{"compound": "Cu2AgScF8", "space_group": "No. 82", "system": "+2.4% biaxial strain in the (001) plane", "method": "SCAN+rVV10", "magnetic moment [μB/atom]": 0.2}
{"compound": "CoY3Te", "space_group": "No. 11", "system": "+3% shear strain between [010] and [100]", "method": "r2SCAN+rVV10", "density of electronic states g(E) within roughly 0.2 eV on either side of the Fermi level [states/eV per atom]": 0.639}
{"compound": "PtCo2PdNi4", "space_group": "P-4m2", "method": "GGA-PBEsol", "formation energy [eV per atom]": 0.0}
{"compound": "MnAu14Sn", "space_group": "P4/mmm", "method": "r²SCAN", "remark": "doubtful: the k-mesh, or the interpolation on it, may be too coarse", "lattice constant a [Å]": 5.961, "c-axis lattice parameter [Å]": 7.999}
{"compound": "alpha-N", "space_group": "No. 205", "method": "HSE06+D3", "ρ_calc [g/cm^3]": 1.093, "mean nearest-neighbour (NN) spacing [Å]": 1.102, "minimum nearest-neighbour distance for N [Å]": 1.102, "experimental value": "density = 1.03 g/cm³ (solid, corrected to 0 K)"}
{"compound": "Al2Pb2O5", "space_group": "No. 71", "method": "LDA", "m_e* [mₑ]": 0.74}
{"compound": "CuLiN", "space_group": "No. 31", "method": "r2SCAN-L", "density of electronic states g(E) within roughly 0.2 eV on either side of the Fermi level [states/eV per atom]": 0.453}
{"compound": "Al5P2AsSb2", "space_group": "No. 160", "system": "R3m order with 14% unlike pairs", "method": "GGA-PBEsol", "energy per atom referenced to the R3m-ordered phase with 29% unlike pairs [meV/atom]": -0.431}
{"compound": "C10H4Sb2S2", "space_group": "No. 14", "method": "HSE06+D3(BJ)", "density of electronic states g(E) within roughly 0.4 eV on either side of the Fermi level [states/eV per atom]": 0.060}
{"compound": "Ca2NiPdO6", "space_group": "R-3", "system": "R-3 order with 0% unlike pairs", "method": "GGA-PBEsol", "volume per atom [Å³ per atom]": 12}
{"compound": "NiHf", "space_group": "R-3m", "method": "HSE", "density of electronic states g(E) within roughly 0.2 eV on either side of the Fermi level [states/eV per atom]": 0.487, "average v_F [10⁵ m/s]": 5.886}
{"compound": "Ta2BiInO8", "space_group": "No. 82", "system": "on the lattice of InBiV2O8", "method": "HSE", "mean nearest-neighbour (NN) spacing [Å]": 1.927, "average Ta-site bond length (4 nearest neighbors) [Å]": 1.867}